Computed values

When stannite Cu2HgSiTe4 in I-42m is calculated with DFT (r2SCAN), the theoretical largest eigenvalue gap in the neighborhood of the Fermi level is 0.295 eV and the theoretical ε(lowest unoccupied) − ε(highest occupied) is 0.295 eV.

We ran r2SCAN+SOC on the (101) surface of Ca2Pd3 in P4/mbm (10.7 Å film) (remark: doubtful: it includes the strain energy of another functional's geometry) and found that its γ_surf is 0.97 J/m2.